| Crystal | Space group | System | Theory | Remark | Result |
|---|---|---|---|---|---|
| ordered Sn₀.₅Ge₀.₅Se₀.₅Te₀.₅(010) surface | Cc | film 12.6 angstroms in thickness | DFT-PBEsol | - | EA 4.2 eV |
| S5 Se5 Ta2 W3 | Cm | neutral sulfur monovacancy (site 2 of 5), supercell size: 30 atoms | r2SCAN+D3(BJ) | - | density of states within about 0.4 eV of the Fermi energy 0.289 states/eV per atom |
| Ti1 Zn1 Zr4 | Cmmm | neutral titanium antisite on the zinc site, relative to the pure elements, supercell of 36 atoms | SevenNet-l3i5 (machine-learned potential) | - | ΔE_f 0.5 eV |
| Ge4 Pd3 Rh1 Y2 | C222 | cobalt substitutional on palladium (4-fold site), 1/9 substitution | DFT-HSE06 | - | density of states within about 0.4 eV of the Fermi energy 0.370 states/eV per atom |
| Co5 Ni1 Pd2 | R3m | - | EAM (force field) | - | bulk modulus B 171 GPa |
| Ni1 O6 Pt1 Sr2 | R3̄ | neutral oxygen monovacancy, relative to the pure elements, supercell of 40 atoms | DFT (LDA) | doubtful: it includes the strain energy of another functional's geometry | ΔE_f 1.8 eV |
| Cd1 Ga1 Sb1 Te1 | R3m | - | DFT-HSE06 | - | calculated min. direct gap 0.608 eV |
| Al3 Ca2 Rh1 | R3̄m | tantalum substitutional on calcium, 1/8 substitution | DFT-HSE06 | doubtful: it includes the strain energy of another functional's geometry | ΔE_sub 1.1 eV |